DFT results

Formula, Space group, Functional, Remark, Energy relative to the composition-weighted average of La₂Pd₄AgGa₃ and La₂Pt₄AgGa₃ in their P4̄m2 forms [meV/atom]
La₂Pd₂Pt₂AgGa₃, No. 24, HISS, doubtful: it includes the strain energy of another functional's geometry, -4.656
La₂Pd₃PtAgGa₃, No. 8, HSE06 hybrid DFT, doubtful: it includes the strain energy of another functional's geometry, -2.188